{"compound": "Cs2Co3S4", "space_group": "Ibam", "method": "r2SCAN meta-GGA", "rms displacement of S along the a axis at 298 K [Å]": 0.107, "RMS atomic displacement (S, b axis, 298 K) [Å]": 0.108, "S c-axis RMS displacement at 298 K [Å]": 0.113}
{"compound": "CaNb₂O₃(PO₄)₂", "space_group": "C2/c", "method": "r2SCAN meta-GGA", "rms displacement of Ca along the a axis at 298 K [Å]": 0.099, "RMS atomic displacement (Ca, b axis, 298 K) [Å]": 0.081, "Ca c-axis RMS displacement at 298 K [Å]": 0.091, "rms displacement of Nb along the a axis at 298 K [Å]": 0.064, "RMS atomic displacement (Nb, b axis, 298 K) [Å]": 0.067, "Nb c-axis RMS displacement at 298 K [Å]": 0.069}
{"compound": "CsNaTiO3", "space_group": "Cmcm", "method": "r2SCAN meta-GGA", "rms displacement of Ti along the a axis at 298 K [Å]": 0.087, "RMS atomic displacement (Ti, b axis, 298 K) [Å]": 0.084, "Ti c-axis RMS displacement at 298 K [Å]": 0.068, "rms displacement of O along the a axis at 298 K [Å]": 0.100, "RMS atomic displacement (O, b axis, 298 K) [Å]": 0.117, "O c-axis RMS displacement at 298 K [Å]": 0.091}
{"compound": "FeCoAl₁₂", "space_group": "Amm2", "method": "r2SCAN meta-GGA", "rms displacement of Al along the a axis at 298 K [Å]": 0.109, "RMS atomic displacement (Al, b axis, 298 K) [Å]": 0.080, "Al c-axis RMS displacement at 298 K [Å]": 0.104}